Computed values

Formula & Case & Functional & Remark & Height of the crossing point above the initial-state minimum in the configuration coordinate diagram, hole capture at q = -1 [eV] & Marcus barrier height for hole trapping at the defect with charge -1 [eV] \\
\hline
m-HfO2 & point defect Bi_{Hf}, net spin moment: 1 μB for charge 0, 0 μB for charge -1 & DFT-HSE06 & one charge is never the lowest (negative U); the host also self-traps holes; such barriers missed their lab check, and real ones can be far lower & 0.40 & 0.29 \\